Calculated properties

Compound, System, Functional, Remark, Shortest bond from adsorbate F to surface Ga [Å], Shortest bond from adsorbate Si to surface O [Å], "Shortest O-H···F hydrogen bond length, from surface H to acceptor F [Å]", Largest change in Si-F bond length on adsorption [Å]
"SiF4 adsorbed on hydroxylated β-Ga2O3(010), with 5.8 terminal OH and 5.8 bridging OH per nm²", "coverage 0.73 per nm², intact", r2SCAN+rVV10, a bond of the surface opens, 2.04, 1.76, 1.67, 0.180